Simulation summary

compound & system & theory & remark & result \\
\hline
C vacancy near the interface of SiO2 on 4H-SiC(11-20) & 2.2 Å into the 4H-SiC from interface 2, at a site bonded to 4 Si & HISS & one site in one model; one charge is only metastable; the defect moves or rebonds away from this site; a charge may be bound only by the small cell; the same calculation in HSE06 missed its lab check & 0/-1 trap level above the valence band edge of 4H-SiC 4.03 eV \\
O vacancy near where Al2O3 meets the (0001) face of 4H-SiC & 1.8 Å into the amorphous Al2O3 from interface 2, the C face, (000-1), of 4H-SiC against Al2O3, at a site bonded to 3 Al & HISS & one site in one model; the glass itself may hold the carrier; not converged with the cell's size; the same calculation in HSE06 missed its lab check & -1/-2 trap level above the valence band edge of 4H-SiC 3.33 eV \\